When dissociative electron ionisation of an isolated ZrI2 molecule into ZrI⁺, atomic iodine and 2 outgoing electrons is calculated with B2GP-PLYP-D3(BJ)//ωB97X-D3(BJ) (remark: not checked against measurements), the thermochemical threshold E_th(0 K) is 10.39 eV.
We ran DD-RSH-CAM on a Zn_Li center in trigonal LiNbO3 (remark: a further charge may be stable; this method missed its lab check) and found that its most positive stable charge state is 1 e and its lowest stable defect charge state is 0.00 e.
When the gas-phase reaction Y(EtCp)3 → Y(EtCp)2 + EtCp is calculated with ωB97M(2)//PBE0-D3(BJ) (remark: not checked against measurements), the bond dissociation energy at 298 K (as an enthalpy) is 398.9 kJ/mol.
We ran ωB97M-V//ωB97X-D3(BJ) on the gas-phase dissociation PO2Br⁺ → PO2⁺ + Br (remark: not checked against measurements) and found that its ΔE_diss(0 K) is 1.79 eV.
When the krypton–platinum neutral-atom pair in isolation (lowest electronic state found, relative to the separate atoms) is calculated with scalar-relativistic Hartree-Fock (remark: not checked against measurements; lacks spin-orbit coupling, which matters here), the potential energy of interaction with the atoms 1.1 Å apart is 147.5 eV, the potential energy of interaction with the atoms 1.2 Å apart is 94.34 eV, the potential energy of interaction with the atoms 1.3 Å apart is 61.05 eV, the potential energy of interaction with the atoms 1.4 Å apart is 39.77 eV, the potential energy of interaction with the atoms 1.5 Å apart is 25.95 eV and the potential energy of interaction with the atoms 1.6 Å apart is 16.92 eV.
We ran RPBE//r²SCAN+rVV10 on the etch reaction GaF3(s) + Hacac(g) → GaF2(acac)(g) + HF(g) of periodic bulk crystal of GaF3 [R-3c] (remark: only r2SCAN+rVV10 has a lab check's verdict) and found that its energy change of the overall reaction per etched atom is 0.41 eV.
We ran r2SCAN meta-GGA on a Ga_Si center in α-quartz SiO2 [P3_221] and found that its Q_Bader(Ga), q = -1 is 2.04 e.
We ran HSE06-D3(BJ)//r²SCAN+rVV10 on the reaction Al* + 3 F* + 3 H(Me2amd)(g) → Al(Me2amd)3(g) + 3 HF(g) (Me2amd = N,N'-dimethylacetamidinate) at the added Al atom (originally bonded to 5 F) on α-AlF3(01-12) + 1 AlF3 (1.92 nm² cell) (remark: r2SCAN+rVV10 missed its lab check on which materials etch) and found that its energy change of the overall reaction per etched atom is 3.92 eV.
When NiSi(010) (Pnma, b < a and b < c) with 0.9 Cl atoms per nm² adsorbed on the clean surface (1.13 nm² cell) is calculated with r²SCAN+rVV10 (remark: the starting surface has a lower form), the mean Bader charge per added chlorine atom bonded to 1 Si is -0.78 e and the mean Cl-Si bond distance for added Cl coordinated to 1 Si is 2.090 Å.
When Y–O hydrolysis (cluster: YCl2(H2O)-OY(OH)2(H2O), model for: Y2O3, reagent and solvent: water) (3 further explicit waters, in pure water, hydrolysis) is calculated with ωB97M-V/SMD//B3LYP-D4 (remark: this method missed its lab check; the metal has fewer neighbors than in many solids, so may react far more easily than its film; the metal may hold too few waters; ωB97M-V's barriers on metals are below measured ones; forms with a further bridge, which can be much lower, were left out), the Gibbs free energy barrier at 25 °C (largest rise from the reactants or any preceding minimum) is 35.9 kJ/mol and the log10 of the Eyring rate constant per bond (s⁻¹) in pure water at 25 °C is 6.5.
We ran DFT-LDA on Hf0.25Zr0.75O2 in the monoclinic P21/c phase (stress-free, one quasi-random Zr24Hf8O64 cell) (remark: not checked against measurements) and found that its average high-frequency dielectric constant ε_∞ is 5.22.
We ran transition-state theory on rev-vdW-DF2//r²SCAN+rVV10 on 1-octanethiol adsorbed on Ru (0001), bare (1.57 nm² cell) (remark: this method missed its lab check on desorption; crowded by its periodic images) and found that its molecular desorption activation energy from the local Arrhenius slope at 250 °C is 2.26 eV, its log10[k_des,mol (s⁻¹)] at 150 °C is -6.7, its log10[k_des,mol (s⁻¹)] at 250 °C is -1.5, its log10[k_des,mol (s⁻¹)] at 350 °C is 1.9 and its log10[k_des,mol (s⁻¹)] at 450 °C is 4.4.
When gaseous AgCl(PMe3) (name: chloro(trimethylphosphine)silver) is calculated with ωB97M-V//ωB97X-D3(BJ) (remark: the ion is at best metastable), the Ag 5s weight in the excess-electron MO of the relaxed anion is 70 %, the P 3s weight in the excess-electron MO of the relaxed anion is 4 %, the fraction of the relaxed anion's excess-electron orbital outside the occupied free-atom shells is 16 % and the root-mean-square radius of the excess electron's orbital at the optimized anion geometry is 2.6 Å.
When an O atom (bonded to 1 In, 1 Ga and 2 Zn; 2.88 Å from the defect) at an O vacancy holding one H (charge +1; as H on metal; the missing O was bonded to 1 In, 1 Ga and 2 Zn; nearest metals Zn at 2.0 Å, Zn at 2.0 Å, In at 2.2 Å, Ga at 2.5 Å and Zn at 3.4 Å) in a-In–Ga–Zn–O with cation ratio In:Ga:Zn = 1:1:2 is calculated with r2SCAN meta-GGA (remark: such values missed their lab check; a learned potential made the glass), the electric quadrupole coupling constant C_Q of the O-17 nucleus is -2.63 MHz and the electric field gradient asymmetry parameter is 0.58.
We ran ωB97M-V//r²SCAN+rVV10 on NO adsorbed on a free monolayer of MoS2, with one top S in 16 missing (coverage 0.72 per nm², intact) (remark: not checked against measurements) and found that its adsorption energy, defined as E(adsorbate/surface) − E(surface) − E(free adsorbate) is -2.49 eV.
We ran r2SCAN meta-GGA on substitutional Mo on the Al site at the Σ3 (112)[1-10] symmetric tilt grain boundary of CsCl-type RuAl (substituting on the most open Al site, one solute atom per 0.87 nm²) (remark: not checked against measurements; the host has moments that may be an artifact) and found that its energy change on moving the solute from a substitutional site in bulk RuAl to the segregation site is -0.44 eV.
When SiH3 adsorbed on the Mo(110) surface precovered with 10.7 × 10^14 F atoms/cm² (1.12 nm² cell) is calculated with rev-vdW-DF2 (remark: the layer rearranges into a higher form than its reference, and a lower one may exist; an adsorbed state may be short-lived; the layer has a lower arrangement that the search missed), the nearest surface Mo distance from adsorbate Si is 2.48 Å, the nearest surface Mo distance from adsorbate H is 1.83 Å and the r_max(Si–H), adsorbate-internal bonds is 1.74 Å.
When rock salt GaN with Ca on 8.33% of the cation sites and Ti on 8.33% of the cation sites (stress-free, one quasi-random Ga40Ca4Ti4N48 cell) is calculated with r²SCAN+rVV10, the average Bader charge of Ga is 1.72 e, the average Bader charge of Ti is 2.10 e, the average Bader charge of Ca is 1.43 e and the average Bader charge of N is -1.73 e.
When the sodium–bismuth neutral-atom pair in isolation (lowest electronic state found, relative to the separate atoms) is calculated with scalar-relativistic r²SCAN (remark: not checked against measurements), the potential energy of interaction with the atoms 0.6 Å apart is 784.9 eV, the potential energy of interaction with the atoms 0.7 Å apart is 471.3 eV and the potential energy of interaction with the atoms 0.8 Å apart is 297.8 eV.
We ran optB88-vdW//rev-vdW-DF2 on SiI2CH3 adsorbed on Si-terminated ZrSi2(021) (axes c < a < b) (remark: the same calculation in rev-vdW-DF2 missed its lab check) and found that its formation energy w.r.t. CH4(g) + SiH4(g) + HI(g) + H2(g) is -2.69 eV.
We ran r²SCAN+rVV10 on In2S3 (monolayer, structure type α-In2Se3) (at -2% biaxial strain, relaxed from a polar start, fourfold metal below and sixfold above) (remark: not checked against measurements; another form is lower than the polar one) and found that its shortest In–S bond length for 4-coordinate In is 2.38 Å, its longest In–S bond distance at the 4-coordinate In site is 2.49 Å, its shortest In–S bond length for 6-coordinate In is 2.52 Å and its longest In–S bond distance at the 6-coordinate In site is 2.74 Å.
We ran r²SCAN on r²SCAN+rVV10 geometries on a surface P atom (bonded to 3 In, and to Si of the adsorbate; 0.3 Å below the adsorbate-free surface's top heavy atom) beside the adsorbed product of the step SiMe3(NMe2) → SiMe3* + NMe2* on bare InP(110) (coverage 0.68 per nm²) (remark: the product may have lower forms) and found that its Q_Bader of P (ground state) is -1.18 e and its Q_Bader of P (final state, incl. core-hole charge) is -1.10 e.
We ran r2SCAN meta-GGA on an Ag_C center in hexagonal Ti2AlC [P6_3/mmc] and found that its atomic magnetic moment of silver is 0.0 μB, its Ω_rel is 12.8 Å3, its closest Ag-Al contact is 2.35 Å and its closest Ag-Ti contact is 2.84 Å.
When a surface Hf atom (bonded to 6 O and H, and to C of the adsorbate; 0.8 Å below the adsorbate-free surface's top heavy atom) beside intact adsorbed GaEt3 on bare monoclinic HfO2(-111) (coverage 0.76 per nm²) is calculated with PBEsol ΔSCF on r²SCAN+rVV10 geometries (remark: its lab check passed, but had no case like this; less sure for a transition metal in a compound), the Hf 4f7/2 binding energy shift relative to the substrate peak is 0.02 eV.